Calculated properties

[r2SCAN] trigonal Ga₅SbN₄As₂ [No. 156], same cell size and shape as Ga₅AlN₄As₂: mean distance to the nearest neighbour = 2.054 Å, mean distance from the Sb site to its first shell of neighbours = 2.400 Å
[PBEsol] WC-type NbN [No. 187], applied [1-100]–[11-20] shear of +3.6%: mean distance to the nearest neighbour = 2.202 Å, shortest distance from N to its first shell of neighbours = 2.202 Å, longest distance from N to its first shell of neighbours = 2.230 Å